DFT results

RPBE//rev-vdW-DF2 predicts that the fragmentation of adsorbed Nb(CO)$_{3}$ into Nb(CO)$_{2}$ and CO adspecies on Si-terminated NbSi$_{2}$(10$\bar{1}$2) (remark: this method puts whole depositions too far uphill) has a reaction energy with each species adsorbed separately of -0.01 eV. rev-vdW-DF2//r2SCAN+rVV10 gives the reaction BuPO3H2 → O2P(OH)Bu* + H* (by O-H scission, on the surface's metal atoms; BuPO3H2 = butylphosphonic acid) on bare cubic TaN(100), distorted (1.54 nm² cell) (remark: not checked against measurements; a structure isn't fully relaxed; its electronic state is in doubt; the ideal slab's distortion is peculiar to this cell) a reaction energy with the products still adsorbed, referenced to the separated reactants of -4.14 eV. ωB97M-V//r2SCAN+rVV10 predicts that the reaction C2H3O2* + H2O → AcOH + OH* at a full inhibitor layer of acetic acid (bound by AcOH + OH* → C2H3O2* + H2O; 3.4 per nm²) on non-crystalline SiO$_{2}$ with 4.1 surface OH groups per square nanometer (1.45 nm² cell) (remark: r2SCAN+rVV10 missed its lab check on layers' densities and losses; one patch of a glass that a learned potential made; the slab has a lower form) has a reaction energy with the products still adsorbed, referenced to the separated reactants of -0.44 eV, a net reaction energy with reactants and products at infinite separation of 0.18 eV and a product desorption energy of 0.62 eV. optB88-vdW//rev-vdW-DF2 gives the elementary step *Al(Me-amd)(CH$_{3}$) → *Al(Me-amd) + *CH$_{3}$ over Al/Ir-terminated IrAl(110) (Me-amd: N,N'-dimethylacetamidinate) (remark: this method puts whole depositions too far uphill) a reaction energy with each species adsorbed separately of 0.01 eV. optB88-vdW//rev-vdW-DF2 gives SiHF* -> SiF* + H* on δ-Ni$_{2}$Si(100) with Ni termination, in the b < a < c setting (remark: not checked against measurements) a reaction energy with each species adsorbed separately of 0.14 eV. optB88-vdW//rev-vdW-DF2 gives NHNH(a) → NHN(a) + H(a) on the Ru(10$\bar{1}$1) facet (remark: not checked against measurements) a reaction energy with each species adsorbed separately of -0.07 eV. optB88-vdW//rev-vdW-DF2 gives Al(acac)I* + I* formation from Al(acac)I2* at the Al/Sc-terminated (111) facet of Al$_{3}$Sc (acac: acetylacetonate) (remark: this method puts whole depositions too far uphill) a reaction energy with each species adsorbed separately of -0.03 eV. optB88-vdW//rev-vdW-DF2 predicts that hfac* + HCOOH* → Hhfac* + HCOO* on Rh(211) (Hhfac: hexafluoroacetylacetone (enol), hfac: hexafluoroacetylacetonate) (remark: not checked against measurements) has a reaction energy with each species adsorbed separately of -0.71 eV. ωB97M-V//r2SCAN+rVV10 predicts that the reaction OH* + BuSH → SBu* + H2O (BuSH = butanethiol) on amorphous HfO2 with 6.7 OH per nm² (1.19 nm² cell) (remark: not checked against measurements; one patch of a glass that a learned potential made) has a reaction energy with the products still adsorbed, referenced to the separated reactants of -0.56 eV, a net reaction energy with reactants and products at infinite separation of 0.88 eV and a product desorption energy of 1.43 eV. rev-vdW-DF2 gives RhCl(CO)$_{2}$(ad) + SiCl$_{3}$(ad) → Rh(CO)$_{2}$(ad) + SiCl$_{4}$(ad) on RhSi(011) (MnP prototype, Si termination, b < a < c) (remark: this method puts whole depositions too far uphill) a reaction energy with each species adsorbed separately of 0.75 eV. rev-vdW-DF2 predicts that cyclo[CCH$_{2}$CH$_{2}$CHCCH$_{2}$CH$_{2}$CH]* + O* → cyclo[CCH$_{2}$CH$_{2}$CHCCHCH$_{2}$CH]* + OH* on Ir(111) (remark: not checked against measurements) has a reaction energy with each species adsorbed separately of -0.13 eV. r2SCAN+rVV10 gives the ligand transfer O* + Hhfac → O-H* + hfac*, which hands hfac to a top Co atom (originally bonded to 5 O) on bare CoO(100) (1.42 nm² cell) (remark: not checked against measurements; a structure isn't fully relaxed) a reaction energy ΔE$_{r}$ from the isolated reactants to the product of -2.07 eV. RPBE//rev-vdW-DF2 predicts that the reaction CH3C(CH2)CH2* → tmm* + H* on Al-terminated RuAl(100) (tmm: trimethylenemethane) (remark: not checked against measurements) has a reaction energy with each species adsorbed separately of -0.03 eV. rev-vdW-DF2//r2SCAN+rVV10 predicts that the reaction SiH(NMe2)3 → Si(NMe2)3* + H* (SiH(NMe2)3 = tris(dimethylamino)silane) on W (110), bare (1.13 nm² cell) (remark: not checked against measurements) has a reaction energy with the products still adsorbed, referenced to the separated reactants of -3.26 eV. HSE06-D3(BJ)//r2SCAN+rVV10 predicts that the reaction Al (second layer) + Si (top layer) → Al (top layer) + Si (second layer) (direct exchange between the top two layers; the two bonded atoms swap places directly, with no adatom or vacancy to help) on clean Si(001)-2×1, strained by −3.0% in its plane (2.22 nm² cell) (remark: not checked against measurements; its electronic state is in doubt; the reference surface relaxed to a lower form) has a reaction energy of -0.46 eV and an E$_{rxn}$ to the product, at the best site located of -0.61 eV. r2SCAN on r2SCAN+rVV10 geometries gives the reaction Si-C + HF → Si-F + H-C of one molecule with one Si-C bond in amorphous SiCN:H dielectric whose H atomic fraction is 21% (represented by Si$_{46}$N$_{32}$C$_{26}$H$_{28}$) (lowest found in a search over such bonds) (remark: the same calculation in r2SCAN+rVV10 missed its lab check on reaction energies; the glass is a bond-switching model; this glass's gap and easiest reactions may be those of defects) a net reaction energy E$_{rxn}$ (reference: molecule in vacuum and empty glass matrix, negative values favorable) of -2.21 eV. optB88-vdW//r2SCAN+rVV10 predicts that the reaction [C4H10N]* + MoCl5 → Cl* + [C4H10N]MoCl4 at a full inhibitor layer of butylamine (bound by BuNH2 → C4H10N* + ½ H2; 5.6 per nm²) on pristine (100) surface of TiN (1.78 nm² cell) (remark: not checked against measurements; in the adsorbed product the ligand only bridges to the surface) has a reaction energy with the products still adsorbed, referenced to the separated reactants of -1.55 eV. HSE06-D3(BJ)//r2SCAN+rVV10 predicts that the reaction N-H* + Si(nBu)(OH)3 → N-Si(nBu)(OH)2* + H2O (Si(nBu)(OH)3 = butyltrihydroxysilane) on a-Si$_{3}$N$_{4}$ with an areal density of 4.3 per nm² for NH$_{2}$ and 4.3 per nm² for NH (1.16 nm² cell) (remark: not checked against measurements; its edge-sharing tetrahedra may be unusually reactive; one patch of a glass that a learned potential made; the slab has a lower form) has a reaction energy with the products still adsorbed, referenced to the separated reactants of -0.99 eV, a net reaction energy with reactants and products at infinite separation of -0.47 eV and a product desorption energy of 0.52 eV. HSE06-D3(BJ)//r2SCAN+rVV10 predicts that the ligand transfer F* + GeCl4 → Cl* + GeFCl3, which hands Cl to a top Ga atom (originally bonded to 3 F and 2 O) on fluorine-passivated β-Ga$_{2}$O$_{3}$(010) with 11.6 fluorine atoms per nm² (1.37 nm² cell) (remark: not checked against measurements; the ligand ends on another atom; the surface is metastable, as it has a lower form) has a reaction energy ΔE = E(separated products) − E(separated reactants) of -0.27 eV and a desorption energy (E$_{des}$) of the gas-phase product of 0.31 eV. r2SCAN+rVV10//rev-vdW-DF2 predicts that loss of one H atom from adsorbed Co(CH$_{2}$CHCH$_{2}$) to the surface, forming Co(CH$_{2}$CHCH)* and H*, on Si-terminated CoSi$_{2}$(111) (remark: this method puts whole depositions too far uphill) has a reaction energy with each species adsorbed separately of 0.33 eV. rev-vdW-DF2//r2SCAN+rVV10 predicts that the etch step (*Ge)SiCl3 → *GeCl + SiCl2(g) (SiCl2 leaving; once the site has reacted with 2 Cl2) on Cl-terminated Si$_{0.5}$Ge$_{0.5}$(100)-(2×1) with one Cl per dimer atom (at the Si that starts bonded to Cl at 2.07, Cl at 2.07, Cl at 2.08, Cl at 2.69 and Ge at 2.55 Å, whose 2.07 Å bond breaks, whose 2.55 Å bond breaks, 1.22 nm² cell) (remark: not checked against measurements; includes the strain of a crowded layer; one random arrangement of the alloy; other bonds change too) has a reaction energy (to the separated products, at the best site found) of 0.90 eV. r2SCAN+rVV10//rev-vdW-DF2 predicts that the reaction MoCp(CO)* → Mo(CO)* + (Cp)* on Mo(111) (remark: this method puts whole depositions too far uphill) has a reaction energy with each species adsorbed separately of 0.22 eV. r2SCAN+rVV10//rev-vdW-DF2 gives the TiSi$_{2}$(111) surface reaction SiH$_{2}$Cl$_{2}$* → SiHCl$_{2}$* + H* (C54 structure, Si-terminated slab, 8.8 at./nm² of preadsorbed Br) (1.36 nm² cell) (remark: not checked against measurements; the surface itself rearranges; the layer rearranges into a lower form than its reference; the layer rearranges into a higher form than its reference, and a lower one may exist; an adsorbed state may be short-lived; the layer has a lower arrangement that the search missed; the search may have missed a lower arrangement of the layer; may include a further rebuilding of the surface; the layer is metastable) a reaction energy with each species adsorbed separately of 0.53 eV. r2SCAN on r2SCAN+rVV10 geometries gives the reaction Zr-O + H2O → Zr-OH + H-O of one molecule with one Zr-O bond in vitreous ZrSiO$_{4}$ (at one 2.09 Å bond picked for a low transition state, with the attacked Zr bonded to 5 O, and the leaving O to 3 Zr at angles of 98° and 149° to the bond) (remark: the same calculation in r2SCAN+rVV10 missed its lab check on reaction energies; a learned potential made the glass; other bonds change too; the search is unsure in glasses with a metal; the attacked bond doesn't fully break) a net reaction energy E$_{rxn}$ (reference: molecule in vacuum and empty glass matrix, negative values favorable) of -1.09 eV. r2SCAN+rVV10//rev-vdW-DF2 predicts that the dissociation of adsorbed SiCl$_{3}$CH$_{2}$CHCH$_{2}$ into adsorbed SiCl$_{2}$CH$_{2}$CHCH$_{2}$ and Cl on the Co/Si-terminated CoSi(100) surface (remark: not checked against measurements; an adsorbed state has a lower form, perhaps behind a barrier; the slab's lower magnetic state isn't used) has a reaction energy with each species adsorbed separately of -1.12 eV. optB88-vdW//rev-vdW-DF2 predicts that the reaction NH3* → NH2* + H* on Al-terminated γ-TiAl(110) (remark: not checked against measurements) has a reaction energy with each species adsorbed separately of -0.74 eV. ωB97M-V//r2SCAN+rVV10 gives the reaction O-H* + Hf(NMe2)4 → O-Hf(NMe2)3* + HNMe2 (Hf(NMe2)4 = tetrakis(dimethylamido)hafnium) at a full inhibitor layer of acetic acid (bound by AcOH + OH* → C2H3O2* + H2O; 5.4 per nm²) on non-crystalline Al$_{2}$O$_{3}$ with 7.2 surface OH groups per square nanometer (1.11 nm² cell) (remark: not checked against measurements; a surface atom is drawn up, over an unknown barrier; one patch of a glass that a learned potential made; the reference layer relaxed to a lower form; the slab has a lower form) a reaction energy with the products still adsorbed, referenced to the separated reactants of 0.14 eV and a net reaction energy with reactants and products at infinite separation of 0.59 eV. r2SCAN+rVV10 gives the etch step HBr(g) → Br (on 1 Zr) + H (on 1 O) (HBr splitting its H-Br bond, starting over Zr and O) on fluorinated monoclinic ZrO2(-111), with 18.0 F per nm² (1.33 nm² cell) (remark: not checked against measurements; a surface atom is also pulled from its site; the surface is metastable, as it has a lower form) an energy of the product state with respect to the non-interacting reactants of 0.88 eV. HSE06-D3(BJ)//r2SCAN+rVV10 gives the reaction SiH2* → SiH* + H* (decomposition of an adsorbed fragment; the group's H moves to a surface Si atom that is bonded to its site) bridging neighbouring atoms of two dimers in one row (Si and Si) on otherwise uncovered Si(001)-2×1 surface, one C atom buried just below the reacting site (2.36 nm² cell) (remark: not checked against measurements; a state with two lone dangling bonds may have a lower, spin-polarized form) a reaction energy of -0.07 eV. optB88-vdW//rev-vdW-DF2 gives loss of one Br atom from adsorbed Al(C$_{2}$H$_{5}$)Br$_{2}$ to the surface, forming Al(C$_{2}$H$_{5}$)Br* and Br*, on Al-terminated Al$_{3}$Ta(110) (remark: this method puts whole depositions too far uphill) a reaction energy with each species adsorbed separately of 0.38 eV. ωB97M-V//r2SCAN+rVV10 gives the ligand transfer F* + Si(CH3)4 → CH3* + SiF(CH3)3, which hands CH3 to a top Al atom (originally bonded to 6 F) on α-AlF3(01-12) at its sixfold site (1.92 nm² cell) (remark: not checked against measurements; the product has a lower form) a reaction energy ΔE = E(separated products) − E(separated reactants) of 1.70 eV and a desorption energy (E$_{des}$) of the gas-phase product of 1.57 eV. rev-vdW-DF2//r2SCAN+rVV10 gives the etch step *AuF2 + *F → AuF3(g) (the Au is an adatom, and takes F from the terrace) on Au(111) at a terrace loading of 0.9 F/nm² (1.16 nm² cell) (remark: not checked against measurements) an E$_{rxn}$ to the isolated products of 3.18 eV, a reaction energy to the adsorbed products, before desorption of 0.60 eV and a desorption energy (E$_{des}$) of the gas-phase product of 2.58 eV.